Simulation summary

r2SCAN on HSE06 geometries gives a defect pair of substitutional N on the O site and substitutional Al on the Hf site in monoclinic HfO2 (space group P21/c, no. 14) (charge -1, spin 1/2, on the O site with 3 Hf at a mean 2.08 Å, about C1 symmetry, nucleus: Hf with 6 O at 2.03 to 2.28 Å and 1 N at 2.17 Å, 2.17 Å from the atom with the most spin) (remark: this charge is never the stable one; the isotropic part lacks core polarization) a ¹⁷⁷Hf isotropic hyperfine parameter a_iso of -30.6 MHz and a dipolar ¹⁷⁷Hf hyperfine coupling constant T (A∥ = a_iso + 2T) of 1.05 MHz. PBE0-D3(BJ)//ωB97X-D3(BJ) predicts that the gas-phase abstraction Cu(iPr-amd) + Cl → Cu(CH3CH(CH3)NC(CH3)NC(CH3)CH3) + HCl (iPr-amd: N,N'-diisopropylacetamidinate) (remark: the same calculation in ωB97M-V missed its lab check on transition metals' reaction enthalpies) has a molar reaction enthalpy Δ_rH at T = 298 K of -106.4 kJ mol⁻¹. r²SCAN predicts that polar orthorhombic (Pca21) Hf0.5Zr0.5O2 with Ga on 3.12% of the cation sites and F on 1.56% of the anion sites (stress-free, one quasi-random Zr16Hf15GaO63F cell, uniform polarization reversal with oxygen crossing the cation planes, through Pbcm) (remark: the same calculation in r2SCAN+rVV10 missed its lab check; real films switch at far lower fields) has an intrinsic E_c from the steepest slope of the path (forward) of 15.1 MV/cm and an E_c,int from the path's maximum slope, backward direction of 15.1 MV/cm. PBEsol predicts that the asymmetric 35.4° grain boundary (1 -4 1)/(-11 -4 5) (Σ27) in CsCl-type NiAl (remark: not checked against measurements) has a grain boundary energy per unit area of 1.28 J/m2. HISS gives F-decorated O vacancy near the interface of amorphous SiO2 on amorphous InGaZnO4 (0.7 Å from interface 2 on the amorphous InGaZnO4 side) (remark: one site in one model; a lower structure may be missing; not checked against measurements) an energy of reaction for passivation, atoms referenced to F2 molecules, Fermi energy at midgap of a-InGaZnO4 (negative = exothermic) of -3.05 eV and a passivation reaction energy at the midgap Fermi level of amorphous InGaZnO4, HF consumed and 1/2 H2 formed (negative if exothermic) of -0.01 eV. rev-vdW-DF2 gives NH2 on acac-precovered Ir(111) (1.9 acac/nm²) (1.61 nm² cell, acac: acetylacetonate) a shortest N-Ir distance (adsorbate N, surface Ir) of 2.10 Å and a N–H bond length in the adsorbate of 1.02 Å. ωB97X-D3(BJ) gives gaseous CH2FCF2 (name: 1,1,2-trifluoroethyl radical) a zero-point energy of 1.109 eV, a lowest normal-mode frequency (harmonic) of 107 cm-1 and a highest normal-mode frequency (harmonic) of 3165 cm-1. RPBE on rescaled r2SCAN geometries predicts that a substrate-free layer, 1.07 nm thick, parallel to the (0001) plane of Ru (space group P63/mmc, no. 194) (slab of 5 atomic layers, ordered O adlayer (7.9 atoms/nm²) on the top surface, 300 K, transport along [1-100]) (remark: not checked against measurements) has a ballistic conductance per width G/W at -0.2 eV relative to the Fermi level of 18.4 G₀/nm, a ballistic conductance per width G/W at -0.1 eV relative to the Fermi level of 18.3 G₀/nm, a ballistic conductance per width G/W at +0.1 eV relative to the Fermi level of 19.6 G₀/nm and a ballistic conductance per width G/W at +0.2 eV relative to the Fermi level of 20.3 G₀/nm. rev-vdW-DF2 gives CH3Cl* → CH3* + Cl* on the Si-terminated C54-TiSi2(111) surface a transition-state C–Cl bond length for the bond being broken of 2.50 Å, a magnitude of the imaginary frequency at the transition state in the rigid-slab approximation of 307 cm-1, a net Bader charge on the adsorbate in the activated complex of -0.50 e and a zero-point vibrational energy correction to the forward reaction barrier of -0.10 eV. LAK gives hexagonal Mg2Ni (space group P6222) (r2SCAN structure) a mean Fermi velocity v_F of 4.94 ×10⁵ m/s. LAK gives AuCu3-type YSn3 (space group Pm-3m, no. 221) (r2SCAN-relaxed structure) a mean Fermi velocity v_F of 11.3 ×10⁵ m/s. rev-vdW-DF2 gives substitutional Al at the Mo site 2.3 Å below the Mo/Si-terminated (110) surface of tetragonal MoSi2 a height h of Al above the top atoms of the bare surface of -1.94 Å, a distance of Al from the ideal lattice position of 0.37 Å, a shortest d(Al–Si) of 2.68 Å, a shortest d(Al–Mo) of 2.84 Å, an atoms-in-molecules (AIM) charge of aluminum of 1.70 e and a maximum displacement of the host atoms of 0.41 Å. B2GP-PLYP-D3(BJ)//ωB97X-D3(BJ) predicts that the gas-phase dissociation GaMeCl2 → GaCl2 + CH3 (remark: not checked against measurements) has a BDE at 0 K of 3.17 eV. r²SCAN gives substitutional Co on the Si site in 4H-SiC (space group P63mc, no. 186) (at a hexagonal (h) Si lattice site, total spin moment 4 μB in the -1 charge state and 3 μB in the -2 charge state) (remark: the spin is unsure) a mass-weighted atomic displacement between the relaxed -1 and -2 charge states of 0.44 amu^½ Å and a maximum atomic displacement between charge states -1 and -2 of 0.03 Å. rev-vdW-DF2 gives the reaction CH3CHC(CH)CHCHCH* → CHCHCHCCH* + CH3CH* on Si-terminated CoSi2(111) a carbon–carbon distance in the transition structure (bond being broken) of 2.05 Å, a magnitude of the imaginary frequency at the transition state in the rigid-slab approximation of 241 cm-1, a net Bader charge on the adsorbate in the activated complex of -2.53 e and a zero-point vibrational energy correction to the forward reaction barrier of -0.07 eV. scalar-relativistic CCSD(T) predicts that a pair of neutral Be and Ga atoms in vacuum (lowest state identified, spin-unrestricted SCF) (remark: unlike r2SCAN's) has a net number of unpaired spins at a separation of 1.8 Å of 1.